{"compound": "Sc₂Ti₃N₄", "space_group": "P3̄m1, No. 164", "system": "+2% biaxial strain parallel to (0001), zero out-of-plane strain", "method": "SCAN", "N(E) within ~0.2 eV of EF [states/eV per atom]": 0.423}
{"compound": "Hf₃Ga₂", "space_group": "P4/mbm, No. 127", "system": "(001) biaxial strain, ε = +3%", "method": "mBEEF", "cell volume per atom [Å³/atom]": 19}